First-principles data

amorphous SiO2 with 4.1 OH per nm², reaction [C2H3O2]* + HfCp2Cl2 → Cl* + [C2H3O2]Hf(C5H5)2Cl (HfCp2Cl2 = dichlorobis(cyclopentadienyl)hafnium) at a full inhibitor layer of acetic acid (bound by AcOH + OH* → C2H3O2* + H2O; 3.4 per nm²), 1.45 nm² cell, gas at 10 Pa by transition-state theory on ωB97M-V//r2SCAN+rVV10 (remark: not checked against measurements; a spectator ligand has slipped on or left its metal; from a constrained structure, not a true saddle; one patch of a glass that a learned potential made; the slab has a lower form; with estimated vibrations) -> log10 of net reaction events per site per second at 150 °C, disregarding competing reactions -18.9, log10 of net reaction events per site per second at 250 °C, disregarding competing reactions -15.9, log10 of net reaction events per site per second at 350 °C, disregarding competing reactions -13.9